DFT-r2SCAN predicts that InAl$_4$As$_2$Sb$_3$ [No. 8] has an average volume per atom of 27.6 Å^3/atom.
DFT-r2SCAN gives the point defect I$_{\mathrm{Te}}$ in Sc$_2$TeSe [No. 160] (on 1 of 7 sublattice sites) a substitutional energy of 1.12 eV.
DFT-HSE06 gives the (100) facet of Sr$_2$Ca$_2$Bi$_2$S [No. 139] (10.3-Å-thick slab) an ionization energy of 3.43 eV.
DFT-PBEsol gives the (010) facet of GaNbO$_4$ [No. 13] (5.6-Å-thick slab) (remark: doubtful: the cells may differ in a second way, such as a distortion that only some of them made, so their differences needn't come from the stated change) a γ$_{surf}$ of 0.61 J m-2.
HSE12 gives La$_2$AsTe [No. 166] a near-Fermi-level density of states (DOS, window half-width ≈ 0.4 eV) of 0.327 states/eV per atom.
DFT-r2SCAN predicts that Hf$_4$Zn$_2$In$_5$ [No. 10] has a density ρ of 10.52 g/cm^3, an avg. NN distance r$_{NN}$ of 2.799 angstrom, a length of lattice vector a of 7.495 angstrom, a unit-cell parameter b of 3.148 angstrom, a c lattice constant of 9.526 angstrom and a lattice angle β of the conventional cell of 94.81 deg.
PBEsol+SOC predicts that the point defect Mo$_{\mathrm{Ge}}$ (6-fold site) in Ge$_3$N$_4$ [No. 141] (on 1 of 12 sublattice sites) (remark: doubtful: the moment doesn't fit the electron count, so bands are partly filled on this k-mesh) has a net spin magnetisation per cell of 1.773 Bohr magnetons, a maximum atom-resolved spin moment of 1.337 Bohr magnetons and a magnitude of the largest atomic orbital magnetic moment of 0.057 Bohr magnetons.
DFT-HSE06 predicts that Ba2ScSnO6 [P4/mmm] has a near-Fermi-level density of states (DOS, window half-width ≈ 0.4 eV) of 0.572 states/eV per atom.